orthorhombic ZnNi3Ca2Si4 [C222, No. 21], Pt_Ni (4-fold site), substituted fraction x = 1/9 / DFT-HSE06 / N(E) within ~0.4 eV of EF: 0.324 states/eV per atom
Pd2ZnIn [P4/mmm], Hg substituting for In, 1 in 8 / BEEF-vdW (remark: doubtful: it includes the strain energy of another functional's geometry) / substitution energy E_sub: 0.7 eV
monoclinic ordered Mg0.25Cd0.75S0.75Se0.25 [Cm, No. 8] / DFT-PBEsol / isotropic aggregate VS: 1.948 km s⁻¹ / Debye temperature derived from elastic moduli: 223.5 K
monoclinic CdLiI3 [C2/m, No. 12], free-standing 2D crystal, 1 monolayer / HSE06+D3 / ionisation energy: 7.2 eV
trigonal ordered Hg0.375Zn0.625S0.375Se0.625 [P3m1, No. 156], neutral V_Se (site 5 of 5), 48 atoms per supercell / DFT-HSE06 / theoretical widest gap in the density of states around EF: 1.101 eV / theoretical E_LUMO − E_HOMO: 1.101 eV
monoclinic Zn4Au2Mg3 [C2/m, No. 12], (010) surface plane, film thickness 4.3 Å / DFT-HSE06 / N(E) within ~0.2 eV of EF: 0.374 states/eV per atom
orthorhombic ordered GaSb0.5As0.5 [Cmmm, No. 65] / DFT-PBEsol / average volume per atom: 27 A^3/atom
HfZrNb2N4 [P3m1] / DFT-PBEsol / average volume per atom: 11 A^3/atom
monoclinic PtRuTa2 [C2/m, No. 12] / BEEF-vdW / N(E) within ~0.2 eV of EF: 0.804 states/eV per atom
monoclinic Mo3Ti2Si3 [C2/c, No. 15], Mn_Ti, substituted fraction x = 1/8 / DFT-HSE06 / N(E) within ~0.4 eV of EF: 0.435 states/eV per atom / spin polarization near EF: 1.93 % / total spin moment per cell: 2.765 μ_B / largest single-site spin moment (m_max): 3.835 μ_B
trigonal Ni2IrSb6 [P-31m, No. 162], (11-20) surface plane, film thickness 13.3 Å / HISS / N(E) within ~0.2 eV of EF: 0.304 states/eV per atom
monoclinic Nb2PdSe3S3 [Cm, No. 8] / HSE06+D3(BJ) / theoretical electronic band gap: 0.0 eV
orthorhombic Ni4LaSi [Cmmm, No. 65], neutral V_La, 36-site supercell, all Δμ = 0 relative to the elemental phases / PET-OMAD-S (machine-learned potential) / E_form: 3.7 eV
triclinic ordered Ba0.5Ca1.5WO3F4 [P1, No. 1] / DFT-r2SCAN (remark: doubtful: it includes the strain energy of another functional's geometry) / enthalpy of mixing ΔH_mix from the Cc end members Ba2WO3F4 and Ca2WO3F4: -19.03 meV per atom
tetragonal ordered PdPtSi0.25Ge0.75 [I4mm, No. 107] / DFT-PBEsol / theoretical electronic band gap: 0.0 eV
HfVMn4 [F-43m] / DFT-PBEsol / lattice constant a: 6.698 Å
tetragonal ScLa2Mg5 [I4/mmm, No. 139], (100) surface plane, film thickness 12.5 Å / SCAN+rVV10 (remark: doubtful: the cell's symmetry or starting geometry may have kept it from a lower structure) / N(E) within ~0.2 eV of EF: 0.994 states/eV per atom
CdBaOS, (11-20)-cut slab, ≈8-Å-thick layer with the outermost Ba substituted by Pb, indices in the ordered crystal's lattice basis / DFT-PBEsol / nearest-neighbor distance averaged over all atoms: 2.240 Å / geometric thickness (center to center of the outermost atoms): 6.394 Å / substituent–host nearest-neighbor distance in the film: 2.155 Å
trigonal Rh2LaP2 [P3_221, No. 154], neutral V_La, 30 atoms per supercell / DFT-r2SCAN / average outward displacement of the defect's nearest neighbors: -0.035 Å / max. displacement of host atoms: 0.120 Å
PtTeSe4 [C2/m], sheet, 2 layers / DFT (LDA) / ionisation energy: 5.4 eV
orthorhombic GaInNAs [Pmc2_1, No. 26], (110) surface plane, film thickness 6.6 Å / DFT-PBEsol / CBM depth below vacuum: 4.2 eV
YMg5, (101)-cut slab, t_film ≈ 13 Å, surface ∥ parent {301}_tet / DFT-PBEsol / lattice constant a: 3.505 Å / b: 12.10 Å / nearest-neighbor distance averaged over all atoms: 3.102 Å / geometric thickness (center to center of the outermost atoms): 12.07 Å
tetragonal Sr4Sb2O [I4mm, No. 107] / DFT-PBEsol / Debye temperature derived from elastic moduli: 251.4 K
PrNiO2 [P4/mmm] / DFT-PBEsol / N(E) within ~0.4 eV of EF: 1.663 states/eV per atom / spin polarization near EF: 83.18 % / largest single-site spin moment (m_max): 1.882 μ_B